When an O atom (neighbours Ga at 1.85 Å (which has 4 O), Zn at 2.00 Å (4 O), In at 2.11 Å (5 O)) in a-InGaZnO4 (low density, 4.75 g/cc) (melt-quench model no. 1, without defects) is calculated with r²SCAN ΔSCF (remark: not checked against measurements; a learned potential made the glass), the O 1s XPS binding energy shift vs. the mean over O atoms in the defect-free film is -0.11 eV.